formula  space group  system  theory  remark  result
monoclinic RbHBrI  Pm, No. 6  -  HSE06+BSE  -  binding energy E_bind of the lowest momentum-direct exciton 1.048 eV; E_opt (first bright exciton) 3.723 eV; refractive index at 589 nm including excitonic effects 1.929
monoclinic BaHBrCl  Pm, No. 6  -  HSE06+BSE  -  binding energy E_bind of the lowest momentum-direct exciton 0.724 eV; refractive index at 589 nm including excitonic effects 1.942
cubic Ra2LaAsO6  Fm-3m, No. 225  -  HSE06+BSE  doubtful  binding energy E_bind of the lowest momentum-direct exciton 0.740 eV; refractive index at 589 nm including excitonic effects 2.107
rhombohedral barium carbodiimide (BaCN2)  R-3m, No. 166  -  HSE06+BSE  -  binding energy E_bind of the lowest momentum-direct exciton 1.318 eV; E_opt (first bright exciton) 4.341 eV; refractive index at 589 nm including excitonic effects 1.945
trigonal La3LuO6  P3m1, No. 156  pressure: 10 GPa  HSE06+BSE  doubtful  binding energy E_bind of the lowest momentum-direct exciton 0.509 eV; refractive index at 589 nm including excitonic effects 2.199
BaTiNb2O8  P-3m1  -  HSE06+BSE  -  binding energy E_bind of the lowest momentum-direct exciton 0.939 eV; refractive index at 589 nm including excitonic effects 2.091
monoclinic tin(II) fluoride (SnF2)  C2/m, No. 12  -  G0W0+BSE  -  binding energy E_bind of the lowest momentum-direct exciton 0.533 eV; E_opt (first bright exciton) 3.292 eV; refractive index at 589 nm including excitonic effects 2.219
double perovskite strontium aluminum niobate  -  ε_biax = +1% in the (110) plane  HSE06+BSE  -  binding energy E_bind of the lowest momentum-direct exciton 0.698 eV; refractive index at 589 nm including excitonic effects 2.197